First-principles data

N_O substitutional defect in the TiN(001)/m-HfO2(010)/TiN(001) heterostructure with 7.5 O/nm² in excess, in monoclinic HfO2, 7.4 Å from the outermost electrode layer at interface 1, site with 3 Hf nearest neighbours, areal density 9.4×10¹³ cm⁻²
functional: HSE
remark: one site in one model
charge state of the defect when the electrode sets the Fermi level: -1 e
defect-induced gain in Bader electrons of the electrode: -0.38
d_min of the N atom (bond to Hf): 1.990 Å
Bader charge on N: -1.70 e